Simulation summary

Compound; Method; Remark; Result
rubidium hydride (110)/bismuth oxytelluride (103) heterojunction; r2SCAN+rVV10 with HSE06 band edges; -; VBO (film relative to the substrate) -1.87 eV
P63/mmc NiSb(0001) on Pnma YF3(101); r2SCAN+rVV10 with HSE06 band edges; this method failed a lab check: a barrier's change between two metals on one substrate; "n-type barrier height 3.09 eV; p-type barrier height 7.23 eV"
trigonal germanium dioxide (10-10)/silver cobalt oxide (0001) heterojunction; r2SCAN+rVV10 with HSE06 band edges; -; "VBO (film relative to the substrate) -1.74 eV; CBO (film relative to the substrate) 0.89 eV"
film of tantalum disilicide (10-10) on NaInS2(10-14); r2SCAN+rVV10; this method failed a lab check: work of separation; work of interfacial separation 1.51 J/m2
Pnma Ni2Ge(001) on I4/mmm Ba2ZrS4(001); r2SCAN+rVV10; -; "d_min (film–substrate) 2.13 angstrom; interface dipole potential 1.76 eV"
palladium(001)/La-terminated lanthanum oxyorthosilicate (010); r2SCAN+rVV10; this method failed a lab check: a work of adhesion's change between two substrates; "work of separation (WoS) 1.15 J/m2; interfacial work of adhesion (bounded above by 2γ of the metal) 1.15 J/m2; contact angle (CA) 117 degrees"
Tl3Hf on amorphous SiO2; r2SCAN; a learned potential made the glass; "effective work function 3.796 eV; electrode work function (WF) after interface cleavage 3.728 eV; unrelaxed work of adhesion 0.078 J/m2"
In0.8125Al0.1875As0.5P0.5/In0.9375Ga0.0625P heterostructure, pseudomorphic on InP(001); HSE06 + SOC; -; "CBO (second layer relative to the first layer) -0.025 eV; VBO (first layer relative to the second layer) 0.144 eV; theoretical energy gap of the first layer 1.245 eV; theoretical energy gap of the second layer 1.365 eV"
AlAs0.0625Sb0.9375/InAs on InAs(110); HSE06 + SOC; -; "CBO (second layer relative to the first layer) -1.345 eV; VBO (first layer relative to the second layer) 0.218 eV; theoretical energy gap of the first layer 1.426 eV; theoretical energy gap of the second layer 0.300 eV"
Al(111) on TiSi2(001) (C54 structure); r2SCAN+rVV10; -; "work of separation (WoS) 2.64 J/m2; interfacial work of adhesion (bounded above by 2γ of the metal) 2.06 J/m2; contact angle (CA) 0 degrees; interfacial distance 2.18 angstrom"
film of HfW2(110) on ScAuSn(110); r2SCAN+rVV10; -; "d_min (film–substrate) 2.69 angstrom; interface dipole potential -0.28 eV"
amorphous In0.6Y0.4O0.91N0.39 on GaAs; dielectric-dependent PBE0; "a learned potential made the glass; this method failed its lab check"; theoretical insulator band gap 2.234 eV
copper gallium sulfide (110)/zinc germanium phosphide (110) heterojunction; r2SCAN+rVV10; not checked against measurements; "VBO (film relative to the substrate) 0.05 eV; CBO (film relative to the substrate) -0.06 eV"
film of RbYS2(10-14) on beryllium oxide (10-10); r2SCAN+rVV10; -; "work of interfacial separation 1.05 J/m2; d_min (film–substrate) 2.28 angstrom; interface dipole potential -0.83 eV"
La3In contact on O-terminated diamond(110); r2SCAN with HSE06 band edges; this method failed its lab check; "n-type barrier height 4.00 eV; p-type barrier height 1.29 eV"
crystalline Ti3Zn/a-ZrO2 stack; r2SCAN with HSE06 band edges; "a learned potential made the glass; doubtful"; p-type barrier height 4.134 eV